Compound	System	Theory	Remark	Result
amorphous Ga2O3	15 O atoms (those within 4 Å of the defect) at an O vacancy holding one H (charge +1; as H on metal; the missing O was bonded to 3 Ga; nearest metals Ga at 1.9 Å, Ga at 2.2 Å, Ga at 2.3 Å, Ga at 3.3 Å and Ga at 3.7 Å)	r²SCAN	not checked against measurements; a learned potential made the glass; without the cell's charged background, about 0.2 eV higher per unit of positive charge	mean initial-state O 1s binding-energy shift (relative to the same atoms without the defect) 0.06 eV
low-density non-crystalline InGaZnO<sub>4</sub> (mass density 5.24 g/cm³)	11 O atoms (those within 4 Å of the defect) at an O vacancy (charge +2; the missing O was bonded to 3 In and 1 Zn; nearest metals In at 2.4 Å, In at 2.6 Å, Zn at 2.8 Å, In at 3.2 Å and Zn at 3.3 Å)	r²SCAN	not checked against measurements; a learned potential made the glass; includes a lasting rearrangement of the glass; without the cell's charged background, about 0.2 eV higher per unit of positive charge	mean initial-state O 1s binding-energy shift (relative to the same atoms without the defect) 0.02 eV
amorphous In-Ga-Zn-O (In:Ga:Zn = 1:1:2)	11 non-hydroxyl O atoms (those within 4 Å of the defect) at interstitial H (charge +1; as a hydroxyl; nearest metals Zn at 2.3 Å, In at 2.6 Å, In at 2.8 Å, Ga at 2.8 Å and Zn at 3.3 Å)	r²SCAN	not checked against measurements; a learned potential made the glass; without the cell's charged background, about 0.2 eV higher per unit of positive charge	mean initial-state O 1s binding-energy shift (relative to the same atoms without the defect) 0.10 eV
amorphous In-Ga-Zn-O (In:Ga:Zn = 1:1:4)	12 O atoms (those within 4 Å of the defect) at an O vacancy (charge +2; the missing O was bonded to 2 In, 1 Ga and 1 Zn; nearest metals In at 1.9 Å, Zn at 2.0 Å, Ga at 2.4 Å, In at 2.6 Å and Zn at 3.2 Å)	r²SCAN	not checked against measurements; a learned potential made the glass; without the cell's charged background, about 0.2 eV higher per unit of positive charge	mean initial-state O 1s binding-energy shift (relative to the same atoms without the defect) -0.06 eV
amorphous In-Zn-O with In:Zn = 5:1	12 O atoms (those within 4 Å of the defect) at an O vacancy (charge +2; the missing O was bonded to 4 In; nearest metals In at 2.1 Å, In at 2.2 Å, In at 2.3 Å, In at 2.3 Å and In at 3.4 Å)	r²SCAN	not checked against measurements; a learned potential made the glass; includes a lasting rearrangement of the glass; without the cell's charged background, about 0.2 eV higher per unit of positive charge	mean initial-state O 1s binding-energy shift (relative to the same atoms without the defect) 0.11 eV
amorphous In-Ga-Zn-O (In:Ga:Zn = 5:1:6)	11 O atoms (those within 4 Å of the defect) at interstitial H (charge -1; as H on metal; nearest metals In at 2.1 Å, In at 2.2 Å, In at 2.2 Å, In at 2.9 Å and Zn at 2.9 Å)	r²SCAN	not checked against measurements; a learned potential made the glass; usually not the lowest form at this charge; without the cell's charged background, about 0.2 eV higher per unit of positive charge	mean initial-state O 1s binding-energy shift (relative to the same atoms without the defect) -0.08 eV
Ru(0001)/a-Al<sub>2</sub>O<sub>3</sub>/Ru(0001)	model's 3 O atoms bonded to two Al in the amorphous Al2O3 in a stack	PBEsol on r2SCAN geometries	atoms' shifts narrowly missed their lab check; one small model of the interface; the stack has a lower, rebuilt form; the shift's zero is unsure by a few tenths of an eV	mean initial-state O 1s binding-energy shift (relative to the mean line 3 to 5.5 Å from the metal in the amorphous Al2O3) -1.26 eV; lowest initial-state O 1s binding-energy shift (relative to the mean line 3 to 5.5 Å from the metal in the amorphous Al2O3) -1.65 eV; highest initial-state O 1s binding-energy shift (relative to the mean line 3 to 5.5 Å from the metal in the amorphous Al2O3) -0.79 eV
amorphous In-Ga-Zn-O (In:Ga:Zn = 10:1:1)	105 O atoms, defect-free, quenched sample 4	r²SCAN	not checked against measurements; a learned potential made the glass	mean initial-state O 1s binding-energy shift (of the 13 bonded to 2 In and 1 Ga, relative to the mean of all) -0.02 eV; mean initial-state O 1s binding-energy shift (of the 3 bonded to 2 In, 1 Ga and 1 Zn, relative to the mean of all) 0.23 eV; mean initial-state O 1s binding-energy shift (of the 3 bonded to 2 In and 1 Zn, relative to the mean of all) -0.40 eV; mean initial-state O 1s binding-energy shift (of the 21 bonded to 3 In, relative to the mean of all) -0.24 eV; mean initial-state O 1s binding-energy shift (of the 5 bonded to 3 In and 1 Ga, relative to the mean of all) 0.11 eV; mean initial-state O 1s binding-energy shift (of the 16 bonded to 3 In and 1 Zn, relative to the mean of all) 0.18 eV
amorphous In-Ga-Zn-O (In:Ga:Zn = 2:3:1)	13 O atoms (those within 4 Å of the defect) at an O vacancy holding one H (charge +1; as H on metal; the missing O was bonded to 2 In and 1 Ga; nearest metals Ga at 1.7 Å, In at 2.1 Å, In at 3.3 Å, In at 3.5 Å and Ga at 3.6 Å)	r²SCAN	not checked against measurements; a learned potential made the glass; without the cell's charged background, about 0.2 eV higher per unit of positive charge	mean initial-state O 1s binding-energy shift (relative to the same atoms without the defect) 0.08 eV
amorphous In-Zn-O with In:Zn = 1:5	17 non-hydroxyl O atoms (those within 4 Å of the defect) at an O vacancy holding two H (charge +2; as one H on metal and a hydroxyl; the missing O was bonded to 3 In; nearest metals In at 2.1 Å, In at 2.2 Å, In at 2.9 Å, Zn at 3.5 Å and In at 3.6 Å)	r²SCAN	not checked against measurements; a learned potential made the glass; without the cell's charged background, about 0.2 eV higher per unit of positive charge	mean initial-state O 1s binding-energy shift (relative to the same atoms without the defect) 0.13 eV
amorphous In-Ga-Zn-O (In:Ga:Zn = 5:1:3)	20 O atoms (those within 4 Å of the defect) at an O vacancy holding two H (charge 0; as two H on metals; the missing O was bonded to 3 In and 1 Zn; nearest metals In at 2.0 Å, In at 2.5 Å, Zn at 2.5 Å, In at 2.7 Å and In at 2.8 Å)	r²SCAN	not checked against measurements; a learned potential made the glass; includes a lasting rearrangement of the glass	mean initial-state O 1s binding-energy shift (relative to the same atoms without the defect) 0.19 eV
amorphous In-Ga-Zn-O (In:Ga:Zn = 2:1:1)	10 O atoms (those within 4 Å of the defect) at interstitial H (charge -1; as H on metal; nearest metals In at 1.8 Å, Zn at 2.0 Å, In at 2.8 Å, In at 2.9 Å and Ga at 2.9 Å)	r²SCAN	not checked against measurements; a learned potential made the glass; usually not the lowest form at this charge; without the cell's charged background, about 0.2 eV higher per unit of positive charge	mean initial-state O 1s binding-energy shift (relative to the same atoms without the defect) -0.20 eV
amorphous In-Ga-Zn-O (In:Ga:Zn = 1:2:1)	20 O atoms (those within 4 Å of the defect) at an O vacancy holding one H (charge -1; as H on metal; the missing O was bonded to 3 Ga; nearest metals Ga at 1.4 Å, Zn at 2.0 Å, Ga at 2.3 Å, Zn at 3.0 Å and Ga at 3.2 Å)	r²SCAN	not checked against measurements; a learned potential made the glass; metals trap two of the electrons, and in HSE06 such forms are almost never as stable as charge +1; without the cell's charged background, about 0.2 eV higher per unit of positive charge	mean initial-state O 1s binding-energy shift (relative to the same atoms without the defect) 0.02 eV
amorphous HfO<sub>2</sub> film on amorphous In<sub>2</sub>O<sub>3</sub>	model's 20 O atoms bonded to four Hf in the amorphous HfO2 in a stack	PBEsol on HSE06 geometries	atoms' shifts narrowly missed their lab check; one small model of the interface; includes this model's interface dipole	mean initial-state O 1s binding-energy shift (relative to the mean line inside the amorphous In2O3) -0.18 eV; lowest initial-state O 1s binding-energy shift (relative to the mean line inside the amorphous In2O3) -0.59 eV; highest initial-state O 1s binding-energy shift (relative to the mean line inside the amorphous In2O3) 0.24 eV
amorphous Ga-Zn-O with Ga:Zn = 1:2	11 O atoms (those within 4 Å of the defect) at interstitial H (charge -1; as H on metal; nearest metals Zn at 1.6 Å, Zn at 1.8 Å, Zn at 2.8 Å, Zn at 3.2 Å and Ga at 3.3 Å)	r²SCAN	not checked against measurements; a learned potential made the glass; usually not the lowest form at this charge; includes a lasting rearrangement of the glass; without the cell's charged background, about 0.2 eV higher per unit of positive charge	mean initial-state O 1s binding-energy shift (relative to the same atoms without the defect) -0.17 eV
TiN(001)/monoclinic ZrO<sub>2</sub>(010)/TiN(001) capacitor	model's 12 O atoms bonded to two Zr and one Ti in the monoclinic ZrO2(010) in a stack	PBEsol on r2SCAN geometries	atoms' shifts narrowly missed their lab check; one small model of the interface; the stack has a lower, rebuilt form; the stack's own moments are left out; the shift's zero is unsure by a few tenths of an eV	mean initial-state O 1s binding-energy shift (relative to the mean line 3 to 5.5 Å from the metal in the monoclinic ZrO2(010)) -0.21 eV; lowest initial-state O 1s binding-energy shift (relative to the mean line 3 to 5.5 Å from the metal in the monoclinic ZrO2(010)) -0.47 eV; highest initial-state O 1s binding-energy shift (relative to the mean line 3 to 5.5 Å from the metal in the monoclinic ZrO2(010)) 0.17 eV
amorphous In-Ga-O with In:Ga = 1:1	19 O atoms (those within 4 Å of the defect) at an O vacancy holding one H (charge -1; as H on metal; the missing O was bonded to 1 In and 2 Ga; nearest metals In at 1.5 Å, Ga at 1.7 Å, Ga at 2.7 Å, Ga at 3.5 Å and In at 3.7 Å)	r²SCAN	not checked against measurements; a learned potential made the glass; metals trap two of the electrons, and in HSE06 such forms are almost never as stable as charge +1; without the cell's charged background, about 0.2 eV higher per unit of positive charge	mean initial-state O 1s binding-energy shift (relative to the same atoms without the defect) -0.04 eV
amorphous In-Ga-Zn-O (In:Ga:Zn = 1:3:6)	13 O atoms (those within 4 Å of the defect) at an O vacancy holding one H (charge -1; as H on metal; the missing O was bonded to 2 Ga and 1 Zn; nearest metals Ga at 1.8 Å, Zn at 2.0 Å, Ga at 2.4 Å, Zn at 2.5 Å and Zn at 3.1 Å)	r²SCAN	not checked against measurements; a learned potential made the glass; it may ionize in a larger cell; metals trap two of the electrons, and in HSE06 such forms are almost never as stable as charge +1; without the cell's charged background, about 0.2 eV higher per unit of positive charge	mean initial-state O 1s binding-energy shift (relative to the same atoms without the defect) -0.07 eV
amorphous In-Ga-Zn-O (In:Ga:Zn = 4:2:3)	12 O atoms (those within 4 Å of the defect) at an O vacancy (charge 0; the missing O was bonded to 1 In, 1 Ga and 1 Zn; nearest metals In at 1.4 Å, Zn at 1.9 Å, Zn at 2.7 Å, Ga at 3.1 Å and In at 3.4 Å)	r²SCAN	not checked against measurements; a learned potential made the glass	mean initial-state O 1s binding-energy shift (relative to the same atoms without the defect) -0.17 eV
amorphous In-Ga-Zn-O (In:Ga:Zn = 3:1:1)	10 O atoms (those within 4 Å of the defect) at an O vacancy (charge +2; the missing O was bonded to 3 In; nearest metals In at 2.2 Å, In at 2.2 Å, In at 2.7 Å, In at 3.4 Å and In at 3.6 Å)	r²SCAN	not checked against measurements; a learned potential made the glass; includes a lasting rearrangement of the glass; without the cell's charged background, about 0.2 eV higher per unit of positive charge	mean initial-state O 1s binding-energy shift (relative to the same atoms without the defect) 0.21 eV
amorphous In-Zn-O with In:Zn = 2:1	96 O atoms, defect-free, quenched sample 2	r²SCAN	not checked against measurements; a learned potential made the glass	mean initial-state O 1s binding-energy shift (of the 7 bonded to 1 In and 3 Zn, relative to the mean of all) 0.02 eV
Al<sub>2</sub>O<sub>3</sub> film on the Ge(001) substrate	model's 6 O atoms bonded to one Al and one Ge in the amorphous Al2O3 in a stack	PBEsol on HSE06 geometries	atoms' shifts narrowly missed their lab check; one small model of the interface	mean initial-state O 1s binding-energy shift (relative to the mean line inside the amorphous Al2O3) 0.18 eV; lowest initial-state O 1s binding-energy shift (relative to the mean line inside the amorphous Al2O3) -0.21 eV; highest initial-state O 1s binding-energy shift (relative to the mean line inside the amorphous Al2O3) 0.61 eV
amorphous In-Ga oxide (In:Ga = 3:1)	13 non-hydroxyl O atoms (those within 4 Å of the defect) at interstitial H (charge +1; as a hydroxyl; nearest metals In at 2.4 Å, Ga at 2.6 Å, In at 2.7 Å, In at 2.9 Å and Ga at 3.2 Å)	r²SCAN	not checked against measurements; a learned potential made the glass; without the cell's charged background, about 0.2 eV higher per unit of positive charge	mean initial-state O 1s binding-energy shift (relative to the same atoms without the defect) 0.13 eV
amorphous Al<sub>2</sub>O<sub>3</sub> film on amorphous InGa<sub>3</sub>Zn<sub>2</sub>O<sub>8</sub>	model's 6 O atoms bonded to two Al and one Ga in the amorphous Al2O3 in a stack	PBEsol on HSE06 geometries	atoms' shifts narrowly missed their lab check; one small model of the interface; includes this model's interface dipole	mean initial-state O 1s binding-energy shift (relative to the mean line inside the amorphous InGa3Zn2O8) -0.43 eV; lowest initial-state O 1s binding-energy shift (relative to the mean line inside the amorphous InGa3Zn2O8) -0.99 eV; highest initial-state O 1s binding-energy shift (relative to the mean line inside the amorphous InGa3Zn2O8) 0.10 eV